amorphous Ga-Zn oxide (Ga:Zn = 5:1), Ga atom (bonded to 5 O; 3.26 Å from the defect) at interstitial H (charge +1; as a hydroxyl; nearest metals Ga at 2.5 Å, Ga at 2.6 Å, Ga at 2.6 Å, Ga at 2.7 Å and Ga at 3.3 Å) | r2SCAN (remark: such values missed their lab check; a learned potential made the glass; includes a lasting rearrangement of the glass) | ⁷¹Ga quadrupolar coupling constant C_Q -16.1 MHz | asymmetry parameter of the nuclear quadrupole interaction 0.56
OH-terminated amorphous SiO₂ (4.1 OH nm⁻²), band of the umbrella of CH3 bonded to O (3 modes per cell) at the reacting site after the step O-H* + Si(nPr)(OMe)3 → O-Si(OMe)3* + C3H8, 1.5 nm² cell | r²SCAN+rVV10 (remark: not checked against measurements; one small patch, and a learned potential made the glass; the product may have lower forms) | IR band intensity per simulation cell (electric field along the surface normal) 2.6 km/mol
hexagonal GaN, O dopant on a N site paired with a Ga vacancy defect, net spin 2 μB at charge 0 and 1 μB at charge -1 | r2SCAN (remark: the spin is unsure) | mass-weighted atomic displacement between the relaxed 0 and -1 charge states 1.35 amu^½ Å | max. atomic displacement, 0/-1 0.07 Å
O diffusion in bulk hcp Ti | r2SCAN (remark: this method missed its lab check) | overall diffusion activation energy (migration plus any defect formation) 2.26 eV
interstitial hydrogen in amorphous indium tungsten oxide (In:W = 5:1), mean over sites | r2SCAN (remark: a learned potential made the glass; not checked against measurements; leaves out levels buried in the valence band, so may be too shallow) | KS defect level (filled) relative to CBM, q = -1, hydroxyl configuration beside two trapped electrons -0.83 eV
Rh(C2H4)2Cp + HBr → Rh(C₂H₄)₂Br + CpH (gas phase) | ωB97X-D3(BJ) | singlet TS entropy relative to isolated reactants (T = 298 K, p = 1 bar) -151.5 J/(mol K) | ZPE(TS) − ΣZPE(isolated reactants) for the singlet path 3.2 kJ/mol
β-ZrF₄(100) surface, ligand transfer F* + SiHCl(CH3)2 → Cl* + SiHF(CH3)2, which hands Cl to a top Zr atom (originally bonded to 6 F), 1.54 nm² cell | RPBE//r²SCAN+rVV10 (remark: not checked against measurements) | lowest bound-state energy found, referenced to the separated reactants 0.10 eV | reaction energy from the most strongly bound state found to the separated products -0.05 eV
Ru(C5H5)2 adsorbed on the clean Rh(111) surface, coverage 1.01 per nm², intact | r²SCAN+rVV10 (remark: partly dissociated, with a bond stretched by over 18%; at best metastable, as a reacted form is lower in r2SCAN+rVV10) | E_def(surface) 0.51 eV | ΔE_def of the adsorbate 6.29 eV | interaction energy between the distorted adsorbate and distorted surface -9.09 eV
bare C54-phase TiSi₂(001), N atom (bonded to 2 C and Si) of intact adsorbed SiH3(NiPr2), coverage 0.64 per nm² | r²SCAN ΔSCF on r²SCAN+rVV10 geometries (remark: not checked against measurements; the thin slab distorts; the surface is metastable, as it has a lower form; a bond of the surface opens) | ΔBE(N 1s) vs. N bonded to 2 C and Si in SiH₃(NiPr₂)(g) (adsorbate-free surface work function added) -1.88 eV | initial-state part of the N 1s shift (relative to N bonded to 2 C and Si in gaseous SiH3(NiPr2), after adding the adsorbate-free surface's work function) 0.17 eV | final-state (screening) part of the N 1s shift (relative to N bonded to 2 C and Si in gaseous SiH3(NiPr2), after adding the adsorbate-free surface's work function) -2.05 eV
reaction Ru(hfac)2(CO)2* → Ru(CF3C(O)CC(CF3)O)(hfac)(CO)2* + H* on Ru(0001) precovered with 13.2 Al per nm², 1.59 nm² cell, hfac: hexafluoroacetylacetonate | harmonic transition-state theory on r²SCAN+rVV10//rev-vdW-DF2 (remark: the same calculation in rev-vdW-DF2 missed its lab check on clean surfaces' barriers; the surface itself rearranges; an adsorbed state may be short-lived; the barrier may be too high, as the path starts above the reactants' lowest state; the layer rearranges into a higher form than its reference, and a lower one may exist; the search may have missed a lower arrangement of the layer; may be too fast, as any rise to the separated fragments isn't counted) | log₁₀ of the forward rate constant k_f (s⁻¹) at 200 °C -2.2 | log₁₀ of the forward rate constant k_f (s⁻¹) at 300 °C 0.5 | log₁₀ of the forward rate constant k_f (s⁻¹) at 400 °C 2.3
the gas-phase ion-pair formation e⁻ + PCl2(NiPr2) → PCl2⁻ + NiPr2⁺ (rearranged) + e⁻ | ωB97M-V//ωB97X-D3(BJ) (remark: not checked against measurements) | thermochemical threshold E_th(0 K) 6.11 eV
β-Si₃N₄(0001) covered with NH₂ (6.0 nm⁻²) and NH (6.0 nm⁻²), band of the Si-N stretch of NH2 bonded to Si (3 modes per cell) at the reacting site before the step N-H* + Ru(EtCp)(dmpd) → N-Ru(EtCp)* + Hdmpd (dmpd = 2,4-dimethylpentadienyl), 1.5 nm² cell | r²SCAN+rVV10 (remark: such values missed their lab check in r2SCAN+rVV10) | intensity-weighted band center in the harmonic approximation 836 cm^-1 | harmonic wavenumber after deuteration (H → D) 795 cm^-1
isolated Ni atom adsorbed on graphene at +3% biaxial strain | PBEsol (remark: the same calculation in r2SCAN+rVV10 missed its lab check on barriers) | minimum activation energy for surface diffusion by hopping 0.457 eV
amorphous indium gallium zinc oxide with an atomic ratio of In:Ga:Zn = 10:1:1, H atom (neighbours In at 1.98 Å (which has 5 O), In at 2.00 Å (3 O); nearest O at 2.58 and 2.60 Å) at an O vacancy holding one H (charge 0; as H on metal; the missing O was bonded to 4 In; nearest metals In at 1.9 Å, In at 2.0 Å, In at 2.5 Å, In at 2.9 Å and In at 4.1 Å) | LAK on r²SCAN geometries (remark: a learned potential made the glass; it may ionize in a larger cell; this form is never the stable one in HSE06) | s-orbital spin population in the atom's PAW sphere 0.071 electrons
amorphous ternary oxide containing indium and zinc in a mole ratio of 1 to 3, O atom (bonded to 1 In and 3 Zn; 3.32 Å from the defect) at an O vacancy (charge +2; the missing O was bonded to 4 Zn; nearest metals Zn at 1.8 Å, Zn at 1.9 Å, Zn at 2.0 Å, Zn at 2.1 Å and Zn at 3.0 Å) | r2SCAN (remark: such values missed their lab check; a learned potential made the glass) | ¹⁷O C_Q -3.43 MHz | asymmetry parameter of the nuclear quadrupole interaction 0.85
corundum (Al₂O₃), Mg dopant on an Al site paired with a Si dopant on an Al site, charge -1, spin 1/2, about C1 symmetry, nucleus: Si with 3 O at 1.69 to 1.74 Å, part of the defect and with the most spin | r²SCAN on HSE06 geometries (remark: this charge is never the stable one) | integrated spin magnetization in the atom's Voronoi volume 0.522 electrons